Calculated properties

Nb₆Mo₅Ge in #12, neutral niobium vacancy defect (VNb) (next to 1 Ge, 7 Mo and 6 Nb), pure-element reservoirs, 24-atom supercell
functional: r²SCAN
formation enthalpy: 4.22 eV

Sr₂Cu₃O₅ in #65
functional: PBEsol+DMFT
largest screened d-shell local moment in the paramagnetic phase: 0.337 μB
largest unscreened (instantaneous) d-shell local moment: 0.906 μB

HfTi₂Ga₂(1 0 0) in #127, d_slab = 14.4 Å
functional: rev-vdW-DF2
E_vac − EF: 4.15 eV

La₂Pt₃MnSi₄ in #115
functional: N12
density of electronic states g(E) within roughly 0.4 eV on either side of the Fermi level: 0.594 states/eV per atom
spin polarisation of the electronic states near the Fermi level: -1.31 %
maximum local spin moment: 2.784 μB

In₄Ga₂N₅As in #1, neutral gallium on the indium site (GaIn) (site 1 of 4), pure-element reservoirs, 24-atom supercell
functional: MACE-MPA-0 (machine-learned potential)
formation enthalpy: -0.84 eV

monazite-type SrSeO₄, lead atom occupying a strontium lattice site (PbSr), 1 out of 4
functional: r²SCANh
calculated largest Eg near the Fermi energy: 5.794 eV
calculated electronic gap between occupied and empty levels: 5.794 eV

Ni2SnSb, (010) film, about 10 Å thick (on the ordered crystal's own axes)
functional: GGA-PBEsol
E_vac − EF: 4.50 eV

Al₂S₂Se in #12, 2D sheet, number of layers: 4
functional: r²SCAN+D3(BJ)
harmonic average of the effective mass of holes over crystal directions: 0.432 m0

GdNiAl(10-10) in #189, d_slab = 5.9 Å
functional: GGA-PBEsol
mean nearest-neighbour distance: 2.589 angstrom
film thickness (nucleus to nucleus): 4.768 angstrom
shortest nearest-neighbor distance: 2.453 angstrom

Be₂HgZnS₄(0 1 0) in #8, d_slab = 9.2 Å
functional: r²SCAN
calculated minimum direct energy gap: 2.514 eV

Li₂BaGeO₄ in #121
functional: BEEF-vdW
remark: doubtful: it includes the strain energy of another functional's geometry
ΔHf: -2.27 eV per atom

Au₃In₄Sb₂(0 1 0) in #71, d_slab = 9.4 Å
functional: HSE
E_vac − EF: 4.47 eV

Ga₆N₅As in #8, neutral gallium vacancy defect (VGa) (site 2 of 6), supercell size: 24 atoms
functional: HSE
remark: doubtful: a label or description may not fit the structure that was computed
density of electronic states g(E) within roughly 0.4 eV on either side of the Fermi level: 0.171 states/eV per atom

NpPd₂Si₂ in #139
functional: r²SCAN
remark: not the ground state
density of electronic states g(E) within roughly 0.4 eV on either side of the Fermi level: 0.811 states/eV per atom
spin polarisation of the electronic states near the Fermi level: 28.49 %
maximum local spin moment: 3.705 μB

Hf₃Zr₂Se₁₀ in #12, 2D sheet, 1L nanosheet
functional: HSE06+D3
cleavage energy: 0.24 J m⁻²

SrCo₂GeP(1 0 0) in #107, d_slab = 7.5 Å
functional: GGA-PBEsol
density of electronic states g(E) within roughly 0.2 eV on either side of the Fermi level: 0.732 states/eV per atom